Calculated properties

Task: estimate the transition-state theory on r2SCAN+rVV10 result for MoO2Cl2 adsorbed on a full inhibitor layer of trimethoxy(propyl)silane (bound by Si(nPr)(OMe)3 + H* → SiC5H13O2* + CH4O; 2.5 per nm²), less one molecule per cell, on a-HfO2 (6.7 OH/nm²) (in-plane cell area 1.19 nm², pressure of the gas 10 Pa) (remark: not checked against measurements; one patch of a glass that a learned potential made; with estimated vibrations).
Answer: log10 of the equilibrium fractional coverage by the intact molecule, ignoring reactions (400 °C) -1.7